We ran LDA on SrTiO₃ in the perovskite structure with 2 Na and 2 Nb substituting for Sr and Ti, respectively, per 8 f.u. (SG Cm, 1 SQS, stress = 0, pseudocubic a ≤ b ≤ c) (remark: the same calculation in r2SCAN+rVV10 missed its lab check; functionals give different space groups; the cell is polar, so this may be a frozen ferroelectric's response; omits the quantum motion that keeps real SrTiO3 non-polar) and found that its soft-mode frequency along a is 87 cm-1, its soft-mode frequency along b is 33 cm-1, its soft-mode frequency along c is 33 cm-1, its soft-mode share of the ionic permittivity along a is 0.27, its soft-mode share of the ionic permittivity along b is 0.21 and its soft-mode share of the ionic permittivity along c is 0.21.
When rutile TiO₂ with 1 Ti replaced by La and 1 by Sb in a supercell of 16 formula units (most stable of the configurations tested, unstressed P1 structure, axes as in ideal rutile with a ≤ b) is calculated with LDA (remark: the same calculation in r2SCAN+rVV10 missed its lab check; the rutile cell is partly reconstructed; the rutile cell can't hold a distortion that may lower it; the cell is polar, so this may be a frozen ferroelectric's response; undoped rutile TiO2 comes out much too soft), the soft-mode frequency along a is 58 cm-1, the soft-mode frequency along b is 58 cm-1, the soft-mode frequency along c is 36 cm-1, the soft-mode share of the ionic permittivity along a is 0.16, the soft-mode share of the ionic permittivity along b is 0.14 and the soft-mode share of the ionic permittivity along c is 0.70.
We ran LDA on SrZrO₃ in the perovskite structure with 1 In and 1 F substituting for Zr and O, respectively, per 8 f.u. (most favorable arrangement found, cell and ions relaxed, space group P1, referred to pseudo-cubic axes a ≤ b ≤ c) (remark: the same calculation in r2SCAN+rVV10 missed its lab check) and found that its soft-mode frequency along a is 213 cm-1, its soft-mode frequency along b is 218 cm-1, its soft-mode frequency along c is 117 cm-1, its soft-mode share of the ionic permittivity along a is 0.20, its soft-mode share of the ionic permittivity along b is 0.11 and its soft-mode share of the ionic permittivity along c is 0.16.
We ran r²SCAN+rVV10 on the 8-formula-unit perovskite SrZrO₃ cell containing 1 Sc in place of Zr and 1 H on interstitial sites (most favorable arrangement found, cell and ions relaxed, space group P1, referred to pseudo-cubic axes a ≤ b ≤ c) (remark: this method missed its lab check; the cell is polar, so this may be a frozen ferroelectric's response) and found that its soft-mode frequency along a is 223 cm-1, its soft-mode frequency along b is 204 cm-1, its soft-mode frequency along c is 120 cm-1, its soft-mode share of the ionic permittivity along a is 0.13, its soft-mode share of the ionic permittivity along b is 0.13 and its soft-mode share of the ionic permittivity along c is 0.16.
We ran r²SCAN+rVV10 on Nd-substituted SrHfO₃ perovskite (2 Nd replacing Sr, 1 Sr vacancy, 8-f.u. cell) (lowest in energy of the configurations tested, no applied stress, space group Pm, referred to pseudocubic axes a ≤ b ≤ c) (remark: this method missed its lab check) and found that its soft-mode frequency along a is 91 cm-1, its soft-mode frequency along b is 132 cm-1, its soft-mode frequency along c is 261 cm-1, its soft-mode share of the ionic permittivity along a is 0.15, its soft-mode share of the ionic permittivity along b is 0.10 and its soft-mode share of the ionic permittivity along c is 0.25.
When Nb-substituted perovskite KTaO₃ (6 Nb on Ta sites per 8 formula units) (SG Cm, 1 SQS, stress = 0, pseudocubic a ≤ b ≤ c) is calculated with LDA (remark: the same calculation in r2SCAN+rVV10 missed its lab check; the cell is polar, so this may be a frozen ferroelectric's response; one mode may be slightly unstable; the soft mode is very sensitive to the pseudopotentials), the soft-mode frequency along a is 76 cm-1, the soft-mode frequency along b is 76 cm-1, the soft-mode frequency along c is 129 cm-1, the soft-mode share of the ionic permittivity along a is 0.15, the soft-mode share of the ionic permittivity along b is 0.15 and the soft-mode share of the ionic permittivity along c is 0.16.
When rutile TiO₂ with 1 Ti replaced by Lu and 1 by Ta in a supercell of 16 formula units (lowest-energy arrangement identified, zero stress, space group Cm (No. 8), axes of the ideal rutile cell with a ≤ b) is calculated with LDA (remark: the same calculation in r2SCAN+rVV10 missed its lab check; the rutile cell can't hold a distortion that may lower it; functionals disagree on how polar it is; the cell is polar, so this may be a frozen ferroelectric's response; undoped rutile TiO2 comes out much too soft), the soft-mode frequency along a is 42 cm-1, the soft-mode frequency along b is 42 cm-1, the soft-mode frequency along c is 39 cm-1, the soft-mode share of the ionic permittivity along a is 0.24, the soft-mode share of the ionic permittivity along b is 0.24 and the soft-mode share of the ionic permittivity along c is 0.84.
When rock-salt MgO with 2 Nb for Mg and 6 Li for Mg in 16 formula units (lowest arrangement found, stress-free, space group Fmmm, pseudocubic axes a ≤ b ≤ c) is calculated with r²SCAN+rVV10 (remark: this method missed its lab check), the soft-mode frequency along a is 185 cm-1, the soft-mode frequency along b is 204 cm-1, the soft-mode frequency along c is 204 cm-1, the soft-mode share of the ionic permittivity along a is 0.17, the soft-mode share of the ionic permittivity along b is 0.14 and the soft-mode share of the ionic permittivity along c is 0.14.
When CaTiO₃ in the perovskite structure with 1 Zn and 2 La substituting for Ti and Ca, respectively, per 8 f.u. (most favorable arrangement found, cell and ions relaxed, space group P1, referred to pseudo-cubic axes a ≤ b ≤ c) is calculated with LDA (remark: the same calculation in r2SCAN+rVV10 missed its lab check; the perovskite cell's tilts and polarity may come from its cation order; the cell is polar, so this may be a frozen ferroelectric's response), the soft-mode frequency along a is 104 cm-1, the soft-mode frequency along b is 138 cm-1, the soft-mode frequency along c is 82 cm-1, the soft-mode share of the ionic permittivity along a is 0.24, the soft-mode share of the ionic permittivity along b is 0.19 and the soft-mode share of the ionic permittivity along c is 0.34.
When (Dy, H) co-doped rutile TiO₂ (1 Ti-site Dy and 1 interstitial H in 16 f.u.) (most stable of the configurations tested, unstressed P1 structure, axes as in ideal rutile with a ≤ b) is calculated with LDA (remark: the same calculation in r2SCAN+rVV10 missed its lab check; the rutile cell can't hold a distortion that may lower it; the cell is polar, so this may be a frozen ferroelectric's response; undoped rutile TiO2 comes out much too soft), the soft-mode frequency along a is 160 cm-1, the soft-mode frequency along b is 62 cm-1, the soft-mode frequency along c is 68 cm-1, the soft-mode share of the ionic permittivity along a is 0.29, the soft-mode share of the ionic permittivity along b is 0.16 and the soft-mode share of the ionic permittivity along c is 0.11.
When rutile TiO₂ with 2 Ti replaced by Sc and 1 by W in a supercell of 16 formula units (lowest-energy arrangement identified, zero stress, space group Cm (No. 8), axes of the ideal rutile cell with a ≤ b) is calculated with r²SCAN+rVV10 (remark: this method missed its lab check; the rutile cell can't hold a distortion that may lower it; functionals disagree on how polar it is; the cell is polar, so this may be a frozen ferroelectric's response; undoped rutile TiO2 comes out much too soft), the soft-mode frequency along a is 38 cm-1, the soft-mode frequency along b is 38 cm-1, the soft-mode frequency along c is 46 cm-1, the soft-mode share of the ionic permittivity along a is 0.32, the soft-mode share of the ionic permittivity along b is 0.32 and the soft-mode share of the ionic permittivity along c is 0.74.
When a (111)-stacked superlattice of SrO and BaO, both in the sodium chloride structure (period of 2 + 2 cation planes, relaxed to zero stress, R3̄m, pseudocubic frame with a ≤ b ≤ c) is calculated with r²SCAN+rVV10 (remark: this method missed its lab check), the soft-mode frequency along a is 158 cm-1, the soft-mode frequency along b is 158 cm-1, the soft-mode frequency along c is 158 cm-1, the soft-mode share of the ionic permittivity along a is 0.58, the soft-mode share of the ionic permittivity along b is 0.58 and the soft-mode share of the ionic permittivity along c is 0.58.
When Ce-substituted perovskite BaTiO₃ (1 Ce on Ti sites per 8 formula units) (R3m phase, no external stress, a ≤ b ≤ c in pseudocubic notation) is calculated with GGA-PBEsol (remark: the same calculation in r2SCAN+rVV10 missed its lab check; the cell is polar, so this may be a frozen ferroelectric's response), the soft-mode frequency along a is 150 cm-1, the soft-mode frequency along b is 150 cm-1, the soft-mode frequency along c is 150 cm-1, the soft-mode share of the ionic permittivity along a is 0.23, the soft-mode share of the ionic permittivity along b is 0.23 and the soft-mode share of the ionic permittivity along c is 0.23.
When a (111)-stacked superlattice of perovskite-structured BaTiO₃ and CaTiO₃ (2/2 superlattice, fully relaxed, space group R3, pseudocubic axes with a ≤ b ≤ c) is calculated with GGA-PBEsol (remark: the same calculation in r2SCAN+rVV10 missed its lab check; the cell is polar, so this may be a frozen ferroelectric's response), the soft-mode frequency along a is 164 cm-1, the soft-mode frequency along b is 164 cm-1, the soft-mode frequency along c is 164 cm-1, the soft-mode share of the ionic permittivity along a is 0.12, the soft-mode share of the ionic permittivity along b is 0.12 and the soft-mode share of the ionic permittivity along c is 0.12.
When Na-substituted SrTiO₃ perovskite (2 Na replacing Sr, 1 O vacancy, 8-f.u. cell) (most favorable arrangement found, cell and ions relaxed, space group P1, referred to pseudo-cubic axes a ≤ b ≤ c) is calculated with r²SCAN+rVV10 (remark: this method missed its lab check; the cell is polar, so this may be a frozen ferroelectric's response; its symmetry isn't settled; its force constants are noisier than usual; omits the quantum motion that keeps real SrTiO3 non-polar), the soft-mode frequency along a is 27 cm-1, the soft-mode frequency along b is 92 cm-1, the soft-mode frequency along c is 122 cm-1, the soft-mode share of the ionic permittivity along a is 0.16, the soft-mode share of the ionic permittivity along b is 0.43 and the soft-mode share of the ionic permittivity along c is 0.25.
We ran r²SCAN+rVV10 on a (001)-stacked superlattice of perovskite-structured SrTiO₃ and SrHfO₃ ((3,1) stacking, σ = 0, Pc, pseudocubic setting, a ≤ b) (remark: this method missed its lab check; functionals disagree on how polar it is; the cell is polar, so this may be a frozen ferroelectric's response; its symmetry isn't settled; omits the quantum motion that keeps real SrTiO3 non-polar) and found that its soft-mode frequency along a is 23 cm-1, its soft-mode frequency along b is 23 cm-1, its soft-mode frequency along c is 156 cm-1, its soft-mode share of the ionic permittivity along a is 0.29, its soft-mode share of the ionic permittivity along b is 0.29 and its soft-mode share of the ionic permittivity along c is 0.40.
We ran LDA on SrO in the rock-salt structure with Mg occupying 4 of the 16 Sr sites in the cell (single SQS, zero stress, space group P1, pseudocubic axes with a ≤ b ≤ c) (remark: the same calculation in r2SCAN+rVV10 missed its lab check) and found that its soft-mode frequency along a is 72 cm-1, its soft-mode frequency along b is 227 cm-1, its soft-mode frequency along c is 65 cm-1, its soft-mode share of the ionic permittivity along a is 0.18, its soft-mode share of the ionic permittivity along b is 0.10 and its soft-mode share of the ionic permittivity along c is 0.10.
When Ge-substituted perovskite SrHfO₃ (1 Ge on Hf sites per 8 formula units) (R3̄ phase, no external stress, a ≤ b ≤ c in pseudocubic notation) is calculated with r²SCAN+rVV10 (remark: this method missed its lab check; functionals give different space groups), the soft-mode frequency along a is 80 cm-1, the soft-mode frequency along b is 80 cm-1, the soft-mode frequency along c is 80 cm-1, the soft-mode share of the ionic permittivity along a is 0.13, the soft-mode share of the ionic permittivity along b is 0.13 and the soft-mode share of the ionic permittivity along c is 0.13.
When a periodic stack of TiO₂ and ZrO₂ (101) layers sharing one rutile lattice (P21/c phase, 3/1 stacking of cation planes, no applied stress, in the undistorted rutile frame) is calculated with GGA-PBEsol (remark: the same calculation in r2SCAN+rVV10 missed its lab check; the rutile cell can't hold a distortion that may lower it; undoped rutile TiO2 comes out much too soft), the soft-mode frequency along a is 20 cm-1, the soft-mode frequency along b is 38 cm-1, the soft-mode frequency along c is 20 cm-1, the soft-mode share of the ionic permittivity along a is 0.84, the soft-mode share of the ionic permittivity along b is 0.66 and the soft-mode share of the ionic permittivity along c is 0.87.
When Ruddlesden-Popper Sr3Hf2O7 ((001) film at 0% biaxial strain, space group Cmc21, the ideal Ruddlesden-Popper cell's axes a ≤ b) is calculated with GGA-PBEsol (remark: the same calculation in r2SCAN+rVV10 missed its lab check; r2SCAN+rVV10 missed a lab check of how strain shifts anatase's soft mode), the soft-mode frequency along a is 93 cm-1, the soft-mode frequency along b is 93 cm-1, the soft-mode share of the ionic permittivity along a is 0.10 and the soft-mode share of the ionic permittivity along b is 0.10.
When Na-substituted SrHfO₃ perovskite (2 Na replacing Sr, 1 O vacancy, 8-f.u. cell) (lowest in energy of the configurations tested, no applied stress, space group Pm, referred to pseudocubic axes a ≤ b ≤ c) is calculated with LDA (remark: the same calculation in r2SCAN+rVV10 missed its lab check), the soft-mode frequency along a is 78 cm-1, the soft-mode frequency along b is 208 cm-1, the soft-mode frequency along c is 94 cm-1, the soft-mode share of the ionic permittivity along a is 0.19, the soft-mode share of the ionic permittivity along b is 0.16 and the soft-mode share of the ionic permittivity along c is 0.11.
We ran GGA-PBEsol on Zn-substituted SrZrO₃ perovskite (1 Zn replacing Zr, 1 O vacancy, 8-f.u. cell) (most favorable arrangement found, cell and ions relaxed, space group P1, referred to pseudo-cubic axes a ≤ b ≤ c) (remark: the same calculation in r2SCAN+rVV10 missed its lab check; the cell is polar, so this may be a frozen ferroelectric's response) and found that its soft-mode frequency along a is 124 cm-1, its soft-mode frequency along b is 207 cm-1, its soft-mode frequency along c is 207 cm-1, its soft-mode share of the ionic permittivity along a is 0.06, its soft-mode share of the ionic permittivity along b is 0.23 and its soft-mode share of the ionic permittivity along c is 0.13.
We ran r²SCAN+rVV10 on Ruddlesden-Popper Ba4Zr3O10 ((001) film at -2% biaxial strain, space group Cmce, the ideal Ruddlesden-Popper cell's axes a ≤ b) (remark: this method missed its lab check; the Ruddlesden-Popper cell can't hold tilts that may lower it; r2SCAN+rVV10 missed a lab check of how strain shifts anatase's soft mode) and found that its soft-mode frequency along a is 128 cm-1, its soft-mode frequency along b is 128 cm-1, its soft-mode frequency along c is 148 cm-1, its soft-mode share of the ionic permittivity along a is 0.17, its soft-mode share of the ionic permittivity along b is 0.17 and its soft-mode share of the ionic permittivity along c is 0.35.
We ran r²SCAN+rVV10 on (V, N) co-doped rutile TiO₂ with 1 V replacing Ti and 1 N replacing O in 16 formula units (lowest-energy arrangement identified, zero stress, space group Cm (No. 8), axes of the ideal rutile cell with a ≤ b) (remark: this method missed its lab check; the cell is polar, so this may be a frozen ferroelectric's response; undoped rutile TiO2 comes out much too soft) and found that its soft-mode frequency along a is 61 cm-1, its soft-mode frequency along b is 61 cm-1, its soft-mode frequency along c is 78 cm-1, its soft-mode share of the ionic permittivity along a is 0.26, its soft-mode share of the ionic permittivity along b is 0.26 and its soft-mode share of the ionic permittivity along c is 0.20.
When a (001) superlattice of rock-salt MgO and ZnO (3 and 1 cation planes in turn, stress-free, space group P4/mmm, pseudocubic axes a ≤ b) is calculated with GGA-PBEsol (remark: the same calculation in r2SCAN+rVV10 missed its lab check), the soft-mode frequency along a is 334 cm-1, the soft-mode frequency along b is 334 cm-1, the soft-mode frequency along c is 228 cm-1, the soft-mode share of the ionic permittivity along a is 0.62, the soft-mode share of the ionic permittivity along b is 0.62 and the soft-mode share of the ionic permittivity along c is 0.22.
When anatase TiO2 with 2 Zn for Ti and 4 Sb for Ti in 12 formula units (lowest arrangement found, stress-free, space group Cc, the ideal anatase cell's axes a ≤ b) is calculated with GGA-PBEsol (remark: the same calculation in r2SCAN+rVV10 missed its lab check), the soft-mode frequency along a is 106 cm-1, the soft-mode frequency along b is 92 cm-1, the soft-mode frequency along c is 366 cm-1, the soft-mode share of the ionic permittivity along a is 0.10, the soft-mode share of the ionic permittivity along b is 0.15 and the soft-mode share of the ionic permittivity along c is 0.19.
We ran LDA on perovskite BaTiO3 with 2 N for O and 1 O vacancy in 8 formula units (lowest arrangement found, stress-free, space group P1, pseudocubic axes a ≤ b ≤ c) (remark: the same calculation in r2SCAN+rVV10 missed its lab check; the cell is polar, so this may be a frozen ferroelectric's response) and found that its soft-mode frequency along a is 37 cm-1, its soft-mode frequency along b is 156 cm-1, its soft-mode frequency along c is 162 cm-1, its soft-mode share of the ionic permittivity along a is 0.91, its soft-mode share of the ionic permittivity along b is 0.41 and its soft-mode share of the ionic permittivity along c is 0.25.